| Formula | Symmetry | Case | Functional | Volume [Å³ per atom] |
|---|---|---|---|---|
| Ga<sub>2</sub>InTeSe<sub>2</sub> | P3m1 | biaxial ε<sub>∥</sub> = -1%, (0001) plane | PET-OMAD-S+D3(BJ) (machine-learned potential) | 25.6 |